DFT results

crystal  symmetry  theory  modulus of the V atomic spin moment with SO coupling [μB]
KVSbI6  P312  r2SCAN+U+rVV10  2.68